Simulation summary

When C on N's site next to C on N's site in h-BN in P63/mmc (at the measured lattice, charge +1, spin 1/2, about C2v symmetry) is calculated with DD-PBE0 on HSE06 geometries, the N↑ − N↓ summed over all B atoms is 0.14 electrons, the N↑ − N↓ summed over all C atoms is 0.55 electrons and the N↑ − N↓ summed over all N atoms is 0.31 electrons.